First-principles data

According to HSE06 on r2SCAN geometries, an O atom (bonded to 1 In, 1 Ga and 1 Zn; 2.59 Å from the defect) at an O vacancy (charge +2; the missing O was bonded to 1 Ga and 2 Zn; nearest metals Zn at 1.9 Å, Ga at 2.1 Å, Zn at 2.6 Å, Zn at 2.8 Å and Zn at 3.3 Å) in non-crystalline InGaZnO$_{4}$ (remark: such values missed their lab check; a learned potential made the glass) has an electric quadrupole coupling constant C_Q of the O-17 nucleus of 3.92 MHz.